Simulation summary

rearranged form of amorphous Si3N4 with F and NH, after replacing 2.6 N per nm² by 3 F each, in-plane supercell area: 1.16 nm2 by r²SCAN+rVV10 (remark: a rebuilt layer, which a real surface needn't reach; from a provisional projection; one patch of a glass that a learned potential made) → average ICOHP of the intact Si–N back bonds before surface modification (lifted surface Si bonded to 3 added F) -7.75 eV, ICOHP_avg of retained Si–N back bonds following the modification step (lifted surface Si coordinated by 3 introduced F) -8.53 eV
initially bare TiN(100), after adsorbing 22.4 F per nm², 0.71 nm² cell by r²SCAN+rVV10 (remark: a rebuilt layer, which a real surface needn't reach; from a provisional projection; the slab may be too thin) → average ICOHP of the intact Ti–N back bonds before surface modification (lifted surface Ti bonded to 1 added F) -3.09 eV, ICOHP_avg of retained Ti–N back bonds following the modification step (lifted surface Ti coordinated by 1 introduced F) -3.02 eV